Simulation summary

## Ba3O2(O2) (P63mc)
DFT-r2SCAN results
net magnetic moment: 0.0 μB/atom

## Sc3SiSb (P4/nmm)
DFT-r2SCAN results
formation energy: -0.8 eV/atom